Simulation summary

At the AM05 level, RbSbCl$_{3}$F (P1, no. 1) (remark: doubtful) shows a hole mass (harmonic mean over directions) of 3.073 m_e.
At the DFT (LDA) level, Al4SeS3Cl4 (P3m1) shows a hole mass (harmonic mean over directions) of 1.168 m_e, a highest zone-centre vibration of the computed cell of 579.7 cm⁻¹ and an energy of mixing from AlSCl and AlSeCl in the P3m1 structure of 2.123 meV/atom.
At the DFT-r2SCAN level, CsRbAuSb (P2$_{1}$/m, no. 11) shows a hole mass (harmonic mean over directions) of 1.976 m_e.
At the N12 level, Cd$_{3}$Zn$_{2}$STe$_{4}$ (R3m, no. 160) shows a hole mass (harmonic mean over directions) of 0.204 m_e.
At the r2SCAN+rVV10 level, MgZn4SSe4 (I-4m2) shows a hole mass (harmonic mean over directions) of 0.361 m_e.
At the DFT-r2SCAN level, ZrTi$_{2}$Pt$_{3}$Si$_{3}$ (P3m1, no. 156) shows a hole mass (harmonic mean over directions) of 0.627 m_e.
According to DFT-r2SCAN, Zn$_{2}$Ga$_{2}$O$_{5}$ (R3m, no. 160) has a hole mass (harmonic mean over directions) of 1.307 m_e.
According to OFR2, BaCa$_{2}$F$_{6}$ (Immm, no. 71) (remark: doubtful) has a hole mass (harmonic mean over directions) of 3.345 m_e.
According to r2SCAN+rVV10, Sr$_{2}$SnPbBr$_{8}$ (C2/m, no. 12) has a hole mass (harmonic mean over directions) of 1.141 m_e, a highest zone-centre vibration of the computed cell of 164.9 cm⁻¹ and an energy of mixing from SrSnBr4 and SrPbBr4 in the P2/m structure of 0.082 meV/atom.
At the revTPSS level, Pb$_{2}$Cd$_{2}$S$_{3}$Te (R3m, no. 160) shows a hole mass (harmonic mean over directions) of 0.933 m_e.
According to DFT-r2SCAN, InAsO$_{3}$ (R3m, no. 160) has a hole mass (harmonic mean over directions) of 2.191 m_e.
At the MS-PBEl level, K2Na2SeTe (P4mm) (remark: doubtful) shows a hole mass (harmonic mean over directions) of 0.945 m_e.
At the DFT-r2SCAN level, Cd$_{3}$WN$_{4}$ (I$\bar{4}$2m, no. 121) (remark: doubtful) shows a hole mass (harmonic mean over directions) of 0.896 m_e.
At the TASK level, MgHgS2 (Cm) (remark: doubtful) shows a hole mass (harmonic mean over directions) of 1.205 m_e.
At the optB88-vdW level, BaCd2F6 (Immm) (remark: doubtful) shows a hole mass (harmonic mean over directions) of 5.438 m_e.
At the revTPSS level, TlGeSbBr$_{6}$ (P312, no. 149) shows a hole mass (harmonic mean over directions) of 0.528 m_e.